Computed values

crystal	space group	system	theory	BEEF-vdW adsorption energy of OH [eV]	BEEF-vdW adsorption energy of OOH [eV]	E_ads(OH) − E_ads(OOH) (BEEF-vdW) [eV]
(0001) Au5Ag3Pt4 surface	P-62m	slab: large	BEEF-vdW, on RPBE's structures	1.17	4.06	-2.89